Rh5Ge3 (Pbam): calculated and measured properties

Band gap: calculated: r2SCAN+D3(BJ)-ATM 0.00 eV; DFT (PBEsol) 0.00 eV; HSE06 hybrid DFT 0.00 eV; r2SCAN meta-GGA 0.00 eV; optPBE-vdW 0.00 eV | measured: 0 eV (a metal, no gap)
Density: calculated: r2SCAN meta-GGA 10.72 g/cm³ | measured: 10.6 g/cm³ (experimental, not X-ray); 11.6 g/cm³ (orthorhombic, pycnometric); 10.7 g/cm³